compound  space group  method  calculated bandgap energy [eV]
GaTiRh2  Fm-3m  r2SCAN meta-GGA  0.0
Hg2SO4  P2/c  G0W0 with spin-orbit coupling  4.0